Simulation summary

formula & system & functional & remark & result \\
\hline
otherwise H-passivated 4H-SiC (0001) surface & reaction CH3* + H* → CH4(g) (recombinative desorption) at two neighbouring top atoms (Si-CH3 and Si-H), 0.98 nm² supercell & r2SCAN+rVV10 & - & zero-point correction to the activation barrier -0.09 eV; zero-point correction to the reaction energy (to the separated products) -0.04 eV \\
OH/H-terminated Si(100)-(2×1), one of each per dimer, with all OH groups on the same side of the dimer row & reaction O-H* + HfCl4 → O-HfCl3* + HCl (first ligand exchange), 1.18 nm² surface cell & r2SCAN+rVV10 & - & zero-point energy correction to the activation energy from the adsorbed state -0.13 eV; ΔZPE of the transition state relative to the separated reactants -0.09 eV; zero-point energy correction to the adsorption energy before reaction 0.04 eV; difference in zero-point energy between the separated products and the separated reactants (products minus reactants) -0.11 eV \\
α-cristobalite SiO2(101) with a single-silanol surface concentration of 4.9 × 10¹⁴ cm⁻² & reaction O-SiHCl2* + H → O-SiHCl* + HCl (ligand's removal by a hydrogen atom; following O-H* + SiHCl3 → O-SiHCl2* + HCl; the grafted Si is bonded to one O of the surface), 1.63 nm² supercell & r2SCAN+rVV10 & - & zero-point energy correction to the activation barrier from the adsorbed state 0.02 eV; zero-point energy of the transition state relative to that of the isolated reactants 0.05 eV; ΔZPVE from isolated reactants to isolated products 0.10 eV \\
chlorine-passivated germanium (001) surface with 2×1 periodicity & reaction Si (second layer) + Ge (top layer) → Si (top layer) + Ge (second layer) (direct exchange between the top two layers; the two bonded atoms swap places directly, with no adatom or vacancy to help), 2.56 nm² surface cell & r2SCAN+rVV10 & - & ZPE correction to E_a -0.03 eV; ΔE_ZPE of the reaction 0.00 eV \\
hydroxylated monoclinic HfO2(001), with 7.6 bridging OH per nm² & etch step *Hf + *OH + HF(g) → *Hf-F + H2O(g) (HF turning OH into H2O), 1.06 nm² surface cell & r2SCAN+rVV10 & - & zero-point correction to the activation barrier from the adsorbed state -0.03 eV; zero-point correction to the apparent activation barrier, measured from the separated reactants 0.05 eV; zero-point correction to the adsorption energy before reaction 0.08 eV; reaction ZPE change, ΔZPE_rxn (separated products minus separated reactants) 0.00 eV \\
adsorbate-free Ge(001)-(2×1) & reaction SiH2Cl2(g) → SiHCl2* + H* (dissociative adsorption) at the two atoms of one dimer (bare Ge and bare Ge), 2.56 nm² surface cell & r2SCAN+rVV10 & - & zero-point energy correction to the activation energy from the adsorbed state -0.05 eV; ΔZPE of the transition state relative to the separated reactants -0.04 eV; zero-point energy correction to the adsorption energy before reaction 0.01 eV; change in the product's energy relative to the separated reactants on including ZPE 0.00 eV \\
amorphous-state AlOF & ligand transfer F* + SiHCl(CH3)2 → Cl* + SiHF(CH3)2, which hands Cl to a top Al atom (originally bonded to 4 F and 2 O), 1.39 nm² surface cell & r2SCAN+rVV10 & one site of one small amorphous model; the starting site has a lower form & zero-point correction to the activation barrier from the adsorbed state -0.02 eV; zero-point correction to the apparent activation barrier, measured from the separated reactants 0.01 eV; zero-point correction to the adsorption energy before reaction 0.04 eV; reaction ZPE change, ΔZPE_rxn (separated products minus separated reactants) -0.01 eV \\
clean MgO(100) surface & etch step Cl2(g) → Cl (on 1 Mg) + Cl (on 1 O) (Cl2 breaking its Cl-Cl bond), 1.41 nm² surface cell & r2SCAN+rVV10 & - & ZPE correction to the activation energy from the adsorbed state -0.01 eV; ZPE(TS) − ZPE(separated reactants) 0.01 eV; ZPE correction to the reactant adsorption energy 0.01 eV; zero-point term in the energy of reaction, referenced to the separated reactants 0.01 eV \\